Simulation summary

Compound; Symmetry; Theory; Mean atomic volume [Å^3/atom]
triclinic NiTa₂F₁₂; P-1, No. 2; r2SCAN+U+rVV10; 13
monoclinic CsAlP₂Se₃S₄; C2, No. 5; r2SCAN+rVV10; 27
orthorhombic NbCu; Cmcm, No. 63; DFT-r2SCAN; 15
orthorhombic MnPd₃Au₂; Cmmm, No. 65; DFT-r2SCAN; 16